DFT results

HSE predicts that orthorhombic SrHPO₄ [P2₁2₁2₁] has a smallest vertical energy difference, up to 5 eV, between the electron band and the next band near the conduction band edge in HSE06 of 1.69 eV.

GGA-PBEsol gives the (0001) surface plane of hexagonal Zr₅Pb₃O [P6₃/mcm] an E_surf of 1.3 J/m².

r²SCAN gives triclinic Li₂MgSi₂Te₂Se₄ [P1] a density of 3.78 g/cc, an E_hull (compound itself excluded from the hull) of 61 meV per atom and a cohesive energy of the solid of 3.42 eV atom⁻¹.

r²SCAN gives cubic Fe₅Co₃ [Im3̄m] a density of 8.30 g/cc, an E_hull (compound itself excluded from the hull) of -1 meV per atom, a cohesive energy of the solid of 4.87 eV atom⁻¹ and a total DOS at the Fermi energy of 0.24 per eV per atom.